Computed values

DD-PBE0 on HSE06 geometries run on monoclinic zirconium(IV) oxide (P2₁/c), point defect Os(Zr), charge -3, spin 1/2, about C1 symmetry, nucleus: O with 1 Os at 2.01 Å and 3 Zr at 2.09 to 2.24 Å, 2.01 Å from the atom with the most spin (remark: this charge is never the stable one; the sign means little, as η is near 1) finished: eQV_zz/h at the ¹⁷O nucleus = 1.82 MHz